Computed values

r²SCAN gives In$_2$Al$_3$GaAs$_4$Sb$_2$ (P1) a harmonic mean of the directional hole effective masses of 0.160 m₀, a G$_{VRH}$ of 35.38 GPa, a Hill-averaged Young's modulus of 89.20 GPa, an enthalpy of mixing ΔH$_{mix}$ from the Cm end members InAl$_2$As$_2$Sb and InGa$_2$As$_2$Sb of -2.470 meV atom⁻¹, a VRH Poisson's ratio of 0.261 and a H$_V$ (empirical estimate) of 5.342 GPa.